Co$_{4}$ZnGa$_{3}$ [P4/mmm], (110) surface, 6.0 Å film by HSE06 (remark: doubtful: it includes the strain energy of another functional's geometry) => surface energy 0.47 J/m²
AuAg4, (001) film, about 10 Å thick ({100} on the underlying cubic axes), with Cu for the outermost Ag by HSE06 => theoretical band gap 0.00 eV
TaMo$_{2}$N$_{3}$ [P-31m], neutral N monovacancy, 36-atom cell, from the pure elements by MACE-MPA-0 (machine-learned potential) => formation energy 1.65 eV
K$_{3}$CrO$_{8}$ [I-42m], neutral Li interstitial defect, 24-atom cell, from the pure elements by HSE06 (remark: doubtful: it includes the strain energy of another functional's geometry) => formation energy -1.29 eV